First-principles data

With r²SCAN+rVV10, we obtain for cesium holmium plutonium selenide (Cs2Ho2PuSe6) (C2/m, #12) a sizes of spin moments without 4f moments (with spin-orbit coupling, Pu) of 3.93 μB.
With r²SCAN, we obtain for the La-Pd-Au compound La2PdAu (Pmc2_1, #26) a quadrupole coupling size (Au) of 207 MHz and a highest NQR line (Au) of 112 MHz.
Calculations on MnPt5Zn4 (P4/mmm) with r²SCAN with spin–orbit coupling yield an orbital moments (spins along c, Mn) of 0.031 μB and an orbital moments (spins along a, Mn) of 0.025 μB.
Calculations on PbC12N4H10Cl2 (P-1) with r²SCAN with spin–orbit coupling yield a undoped conductivity over relaxation time (best conducting, 900 K) of 4.2e-05 ×10¹⁸ per Ω m s, a undoped conductivity over relaxation time (second, 900 K) of 2.5e-05 ×10¹⁸ per Ω m s and a undoped conductivity over relaxation time (third, 900 K) of 2.3e-05 ×10¹⁸ per Ω m s.
Calculations on iridium-193 Mössbauer spectra of La-Zr-Ir-Al compound LaZrIr2Al (I-4m2, #119) with r²SCAN yield a quadrupole splitting (Ir) of -4.80 mm/s, a field gradient Vzz (Ir) of -27.5 ×10²¹ V/m² and a field gradient's asymmetry (Ir) of 0.93.
With r²SCAN, we obtain for iridium-193 Mössbauer spectra of Ti2Fe2IrPtGa2 (P-4m2, #115) a quadrupole splitting (Ir) of -0.46 mm/s, a field gradient Vzz (Ir) of -3.01 ×10²¹ V/m² and a field gradient's asymmetry (Ir) of 0.13.
Calculations on Rb2CuFeCl6 (Fm-3m) with r²SCAN+U shifted to the HSE06 gap yield a direct absorption at 589 nm of 44 per μm.
Calculations on lutetium platinum phosphide (LuPtP) (P-6m2, #187) with r²SCAN yield a lowest plasmon of 1.25 eV, an interband onset of 1.37 eV and a width of clear window above plasmon of 0.13 eV.
Calculations on Mg4PdPtSi2 (P-6m2) with r²SCAN yield a field gradient Vzz (Pt) of 18.2 ×10²¹ V/m² and a field gradient's asymmetry (Pt) of 0.00.
With r²SCAN, we obtain for ZnGa2Se3S (P1, #1) a rms displacement at 298 K (Se, a) of 0.097 Å, a rms displacement at 298 K (Se, b) of 0.098 Å, a rms displacement at 298 K (Se, c) of 0.098 Å, a rms displacement at 298 K (S, a) of 0.101 Å, a rms displacement at 298 K (S, b) of 0.098 Å and a rms displacement at 298 K (S, c) of 0.094 Å.
With r²SCAN, we obtain for Pd(BF4)F (P4/n) (at 300 K) a lattice thermal conductivity of 3.2 W/(m K), an isotopically pure lattice thermal conductivity of 3.2 W/(m K), a lattice thermal conductivity in 100 nm grains of 2.8 W/(m K), a lattice thermal diffusivity of 1.3 mm²/s and a heat capacity weighted anharmonic linewidth percent of frequency of 3.2.
Calculations on C26H26N2O3S (P1) with r²SCAN+rVV10 shifted to the HSE06 gap yield a refractive index at 589 nm of 2.65.
With r²SCAN+rVV10 with HSE06 band edges, we obtain for Nb on Zr's site in ZrNBr (R-3m) (remark: further charges may be stable) a transition level above valence band (+1/0) of 2.27 eV and a transition level below conduction band (+1/0) of 0.10 eV.
Calculations on the Ge self-interstitial in barium germanate (BaGeO3) (P2_12_12_1, #19) (under the most favorable growth conditions for the defect) with r²SCAN with HSE06 band edges yield a formation energy with Fermi level in mid gap of 1.31 eV.
With r²SCAN+rVV10, we obtain for Cs3Ge2H4 (C2/c, #15) a net magnetic moment of 0.0 μB/atom.
With r²SCAN, we obtain for iridium-193 Mössbauer spectra of lead iron iridium oxide (Pb2FeIrO8) (Cmmm, #65) a quadrupole splitting (Ir) of 3.21 mm/s, a field gradient Vzz (Ir) of 20.4 ×10²¹ V/m² and a field gradient's asymmetry (Ir) of 0.35.
In experiments on LaCuOSe (P4/nmm), the band gap is 2.82 eV (tetragonal, direct). With G0W0 from r²SCAN, we obtain for lanthanum copper oxyselenide (LaCuOSe) (P4/nmm, #129) (geometry optimized with r2SCAN) a calculated least direct gap of 2.82 eV.
With HSE, we obtain for lithium cadmium fluoride (Li6CdF12) (R-3, #148) a sizes of the largest moments within atomic spheres (F) of 0.50 μB and a sizes of the largest moments within atomic spheres (Cd) of 0.17 μB.
Calculations on gold-197 Mössbauer spectra of La-Au-Ga compound LaAuGa (Pnma, #62) with r²SCAN yield a quadrupole splitting (Au) of 2.53 mm/s, a field gradient Vzz (Au) of 23.7 ×10²¹ V/m² and a field gradient's asymmetry (Au) of 0.23.
With r²SCAN+rVV10 with HSE06 band edges, we obtain for P2_1/c Bi2O3(010)/P2/c YTaO4(001) (remark: this method missed its lab check) a conduction offset (film less substrate) of -1.35 eV.
Calculations on lithium calcium platinum oxide (LiCa3PtO6) (R-3c, #167) with HSE yield a sizes of the largest moments within atomic spheres (Pt) of 0.43 μB and a sizes of the largest moments within atomic spheres (O) of 0.12 μB.
Calculations on the Bi vacancy in tetragonal scheelite bismuth vanadate with r²SCAN with HSE06 band edges yield a transition level above valence band (+1/-3) of 0.88 eV and a transition level below conduction band (+1/-3) of 2.41 eV.
Calculations on vanadium monotelluride (VTe) (P4/nmm, #129) with r²SCAN+rVV10 shifted to the HSE06 gap yield a refractive index at 589 nm (across c) of 6.02 and a refractive index at 589 nm (along c) of 3.56.
Calculations on the Gd-Rh-Au-In compound Gd3RhAu2In3 (P-62m, #189) with r²SCAN yield a field gradient's asymmetry (Gd) of 0.15.